Simulation summary

When SnMgO3 (phase not stated) is measured, the optical gap is 3.38 eV (film, direct allowed, spray-deposited from 1:1 Mg:Sn solution, annealed at 500 C, Tauc plot). At the LDA level, SnMgO3 (space group Pm-3m) shows a calculated band gap of 0.92 eV. At the r2SCAN+rVV10 level, ilmenite-type MgSiO3 (+1% uniaxial strain parallel to [0001]) shows an energy relative to the unstrained cell of 0.973 meV/atom and a uniaxial stress, positive in tension of 3.551 GPa. At the PBE+D4 level, ordered AlP0.25As0.5Sb0.25 (space group Pmm2) shows a calculated smallest direct gap of 0.787 eV. At the WC level, Al3Ga3N5P (space group Cm) (remark: doubtful: it includes the strain energy of another functional's geometry) shows a formation energy of -0.74 eV/atom. According to PBE, Hf2S (space group P63/mmc) ((11-20) plane strained biaxially by +1%, remaining dimensions unchanged) has a density of states within about 0.2 eV of the Fermi level of 0.463 states/eV per atom, an energy relative to the unstrained cell of 3.503 meV/atom and a mean in-plane stress, positive in tension of 3.136 GPa. According to PET-OMat-S (machine-learned potential), Ga5SbP6 (space group P3m1) has a lowest optical phonon at the zone centre (negative if imaginary) of 13.54 cm⁻¹. According to PBEsol, Al6P5N (space group P31m) ((0001) in-plane biaxial strain of +1.2%) has a strain normal to the (0001) plane of -0.626 %. At the r²SCAN level, Y3CF5 (space group P-62m) (at 2 GPa) shows a volume of 14.0 Å³/atom.